| compound | symmetry | case | theory | remark | formation energy from the elements [eV/atom] |
|---|---|---|---|---|---|
| Nb3AlN2 | P6_3/mmc, No. 194 | - | MS0 | doubtful: it includes the strain energy of another functional's geometry | -0.77 |
| LaLuP2 | Imma, No. 74 | - | WC | doubtful: it includes the strain energy of another functional's geometry | -1.54 |
| BeO2 (beryllium peroxide) | Pa-3, No. 205 | - | HSE06 hybrid DFT | - | -1.44 |
| Pd2AuTe6 | P-31m, No. 162 | P-31m order with 33% unlike pairs | GGA-PBEsol | - | -0.27 |
| CdMn2Rh3 | P4/mmm, No. 123 | - | PET-OMat-S (machine-learned potential) | - | -0.17 |
| PbHfS3 | Pm-3m, No. 221 | - | HSE06 hybrid DFT | - | -1.02 |
| MgCdHgSe3 | C222_1, No. 20 | - | r2SCAN meta-GGA | - | -0.81 |
| AgCd2AlSe4 | P1, No. 1 | P1 order with 58% unlike pairs | PET-OMat-S (machine-learned potential) | - | -0.59 |
| ordered HfTe0.25Se0.75 | P1, No. 1 | - | r2SCAN meta-GGA | - | -1.13 |
| Ge4SnSe2Te3 | R-3m, No. 166 | - | WC | doubtful: it includes the strain energy of another functional's geometry | -0.22 |
| ScVSb | I4/mmm, No. 139 | - | GGA-PBEsol | - | -0.55 |
| ordered Sc4.5In1.5N | P-3m1, No. 164 | - | WC | doubtful: it includes the strain energy of another functional's geometry | -1.03 |
| NbV2Se4Te2 | P3m1, No. 156 | - | rev-vdW-DF2 | - | -0.57 |
| Al2B2P3As | P3m1 | - | DFT-LDA | - | -0.15 |
| SnC2N2Te2 | P-1, No. 2 | - | rev-vdW-DF2 | - | 0.38 |
| TaV2C2 | Immm, No. 71 | - | r2SCAN-L | - | -0.62 |